Within r2SCAN+rVV10, the (001) facet of monoclinic Sc5SnTe5 [C2/m] is found to have a surface energy of 0.70 J/m2.